Computed values

the aqueous cleavage of the Si-O bond of SiF3-OSiH3 (a cluster model of SiO2) by H3PO4, 1 further explicit water, etchant at 1 mol/L, associative path by r²SCAN-D4/SMD//B3LYP-D4 (remark: this method missed its lab check) -> G(reactant complex) − G(separated reactants) at 25 °C 22.3 kJ mol⁻¹, ΔG for forming the first intermediate, an adduct, from the separate reactants at 25 °C 12.7 kJ mol⁻¹, Gibbs free energy of TS2 (Si–O bond formation) relative to the separated reactants at 25 °C 40.7 kJ mol⁻¹, ΔG of the second intermediate vs. separated reactants (adduct, 25 °C) 32.0 kJ mol⁻¹, Gibbs free energy of the third intermediate (adduct) relative to the separated reactants at 25 °C 35.7 kJ mol⁻¹, free energy of the H-transfer transition state TS4 relative to the isolated reactants at 25 °C 42.2 kJ mol⁻¹
wet-chemical oxidation of the Ge-Ge bond in the germanium model cluster GeH(GeH₃)(OH)-GeH₃ by aqueous H₂O₂ containing NH₃, 1 mol dm⁻³ preassociated etchant, 3 further water molecules treated explicitly, oxidation in one elementary step by ωB97M-V/C-PCM//B3LYP-D4 (remark: this method missed its lab check) -> G(reactant complex) − G(separated reactants) at 25 °C 33.6 kJ mol⁻¹, ΔG‡ relative to separated reactants for 2 Ge-O bonds forming, Ge-Ge bond breaking, O-O bond breaking and H transfer, 25 °C 108.5 kJ mol⁻¹, product-complex free energy at 25 °C, referenced to the free reactants -337.9 kJ mol⁻¹